DFT results

We ran HSE on the (001) facet of Au4Cu2Zn3 intermetallic (C2/m) (film 11.8 angstroms in thickness) (remark: doubtful: it includes the strain energy of another functional's geometry) and found that its surface energy is 0.85 J/m^2.
When the (11-20) facet of RuCo2Ni intermetallic (P-6m2) (film 7.7 angstroms in thickness) is calculated with HSE (remark: doubtful: it includes the strain energy of another functional's geometry), the surface energy is 1.73 J/m^2.
When the (100) ScNi2B2C surface (I4/mmm) (film 8.4 angstroms in thickness) is calculated with SevenNet-0 (machine-learned potential), the surface energy is 1.67 J/m^2.
When the (10-10) facet of cobalt gallium germanide Co2Ga2Ge (P-3m1) (film 3.4 angstroms in thickness) is calculated with HISS+SOC (remark: doubtful: it includes the strain energy of another functional's geometry), the surface energy is 1.80 J/m^2.
We ran PET-MAD-S 1.6 (machine-learned potential) on the (11-20) surface of HgZn4S2Te3 (R3m) (4.1 Å film) and found that its surface energy is 0.19 J/m^2.
We ran GGA-PBEsol on the (110) zinc-blende BP surface (F-43m) (film 19.2 angstroms in thickness) and found that its surface energy is 2.21 J/m^2.
We ran HSE on the (010) surface of UCdO4 (Cmmm) (7.1 Å film) and found that its surface energy is 0.32 J/m^2.
We ran GGA-PBEsol on the (110) facet of Y2IrIn intermetallic (P4/mmm) (film 4.9 angstroms in thickness) and found that its surface energy is 1.05 J/m^2.